DFT results

Within r2SCAN, Ca2Ni7GaP3 [I-4m2] is found to have an average Bader volume of Ca of 12.0 Å³, an average Bader volume of Ni of 12.8 Å³, an average Bader volume of Ga of 11.8 Å³ and an average Bader volume of P of 17.7 Å³.

orthorhombic Ru<sub>6</sub>AlSi<sub>5</sub> [Immm, orthorhombic] was studied in r2SCAN, where its Re(ε) at 633 nm equals 8.7 and its Im(ε) at 633 nm equals 9.2.

Within r2SCAN+U+rVV10, V6O5F19 [Cm] is found to have a largest magnetic moment from the spin density integrated over an atomic sphere of 0.74 Bohr magnetons.

rhombohedral Sr<sub>3</sub>Sc<sub>4</sub>O<sub>9</sub> [R3, rhombohedral] was studied in r2SCAN, where its in-plane electron effective mass m*<sub>ab</sub> equals 2.0 m_0 and its effective mass of electrons along the crystallographic c axis equals 1.5 m_0.